First-principles data

We ran DFT (PBEsol) on tetragonal ordered MgSn₀.₅Si₀.₅N₂ [I-4] ((001)-plane biaxial strain: +1.5%) and found that its lattice parameter a is 4.782 angstrom, its c is 8.604 angstrom, its crystallographic density Dx is 4.244 g cm⁻³, its mean nearest-neighbor separation is 1.890 angstrom, its shortest Si nearest-neighbour distance is 1.768 angstrom and its distance from silicon to the furthest atom in its first coordination sphere is 1.768 angstrom.
We ran rev-vdW-DF2 on trigonal MoVTe₂Se₂ [P3m1] ((0001)-plane biaxial strain: +0.5%) and found that its theoretical band gap Eg is 0.00 eV.